{"compound": "H/Si(100)-(2×1) (1 H per dimer atom, then H → I at 3.4 nm⁻²)", "system": "recoil ejection of SiI from the surface, recoil group: whole SiI, direction: outward normal, Si-Si bonds to surface: 3, depth of group's Si below highest atom: 2.27 Å, cell: 1.18 nm², temperature: 0 K", "method": "r2SCAN meta-GGA", "mean Si-Si bond length between it and the surface before the kick [Å]": 2.37, "Si–I distance inside the group before the recoil kick [Å]": 2.47, "summed Bader atomic charges of the moiety before the momentum kick [e]": -0.14}